Computed values

LaCuO3 in R-3c was studied in Boltzmann equation in r2SCAN+U, where its off-diagonal share of the phonon thermal conductivity at room temperature in an r2SCAN+U BTE calculation equals 12.20 % and its average phonon linewidth-to-frequency ratio at room temperature from the Boltzmann transport equation with r2SCAN+U equals 3.21 %.
Within DFT (r2SCAN), Zr6ON in R32 is found to have a bulk elastic modulus of 139 GPa.
GaAlN2 in P3m1 was studied in r2SCAN+rVV10, where its atomic volume equals 10.8 Å^3/atom.
Cs3RbO8 in I-42m was studied in DFT (r2SCAN), where its bulk elastic modulus equals 16 GPa.
PbRbIO6 in P6322 was studied in r2SCAN with independent particles and HSE06's gap, at long wavelengths, where its Δn(ω→0) in the IPA equals 0.104 and its zero-frequency IPA refractive index n(0) equals 1.79.
Within DFT (r2SCAN), Sn2CaO5 in Pbam is found to have a mass per unit volume of 5.62 g/cm³, a decomposition energy ΔE_d (compound minus competing phases) of 36 meV atom⁻¹ and an E_coh per atom of 5.08 eV per atom.
Within DFT (r2SCAN), BaPt6P2 in Pa-3 is found to have an atomic volume of 17.6 Å^3/atom.
Within DFT (r2SCAN), RbGe3As3 in Pnma is found to have a lattice thermal conductivity along the a axis at room temperature from the Boltzmann transport equation with r2SCAN of 0.85 W m⁻¹ K⁻¹, a BTE-calculated b-direction phonon thermal conductivity κ_ph at room temperature in r2SCAN of 4.54 W m⁻¹ K⁻¹, a c-axis phonon thermal conductivity κ_ph at room temperature (Boltzmann transport equation, r²SCAN meta-GGA) of 0.35 W m⁻¹ K⁻¹, a mean free path above which phonons carry half of the heat at room temperature (Boltzmann transport, r²SCAN) of 14.9 nm, a Tr(κ_L)/3 of the isotopically pure material at room temperature (BTE, r2SCAN functional) of 2.00 W m⁻¹ K⁻¹ and a proportion of heat-carrying phonon scattering due to four-phonon interactions in an r2SCAN BTE calculation at room temperature of 9.6 %.